{"formula": "Bi3SbTe6", "sg": "Pm", "xc": "MACE-MPA-0+D3(BJ) (machine-learned potential)", "volume per atom [Å³ per atom]": 33.4}